Calculated properties

[DD-RSH-CAM] alpha-Si3N4, Si-site Pd, on the 6c site with 4 N neighbours at a mean 1.74 Å: nearest-neighbour Pd–N distance, charge state +2 = 1.81 Å, Pd displacement from the ideal lattice site, charge state +2 = 0.31 Å, nearest-neighbour Pd–N distance, charge state +1 = 1.84 Å, Pd displacement from the ideal lattice site, charge state +1 = 0.33 Å, nearest-neighbour Pd–N distance, charge state 0 = 1.88 Å, Pd displacement from the ideal lattice site, charge state 0 = 0.30 Å